Simulation summary

formula; symmetry; theory; result
IrSe₂F; C2/m, monoclinic; DFT-r2SCAN; "average Ir vibrational frequency ωav 159 cm⁻¹; average Se vibrational frequency ωav 184 cm⁻¹; average F vibrational frequency ωav 286 cm⁻¹"
AgMgRhF₆; P-31c, trigonal; DFT-r2SCAN; "average Ag vibrational frequency ωav 87 cm⁻¹; average Mg vibrational frequency ωav 333 cm⁻¹; average Rh vibrational frequency ωav 251 cm⁻¹; average F vibrational frequency ωav 314 cm⁻¹"